[r2SCANh] KRbCd2Ir2Cl12 (C2), +2% uniaxial strain along [100]: calculated smallest direct gap = 3.488 eV
[N12-SX] SrPbNb4O12 (P2/m), on the lattice of BaSrNb4O12: calculated smallest direct gap = 4.614 eV